Simulation summary

low-density amorphous structure of InGaZnO4 at 5.53 grams per cubic centimetre, In atom (bonded to 6 O; 3.80 Å from the defect) at an O vacancy holding one H (charge -1; as H on metal; the missing O was bonded to 3 In and 1 Ga; nearest metals Ga at 1.9 Å, In at 2.6 Å, In at 2.7 Å, In at 3.1 Å and Ga at 3.2 Å); LAK on r²SCAN geometries (remark: such values missed their lab check, which had only other elements; a learned potential made the glass; metals trap two of the electrons, and in HSE06 such forms are almost never as stable as charge +1; includes a lasting rearrangement of the glass); indium-115 quadrupolar coupling C_Q 182 MHz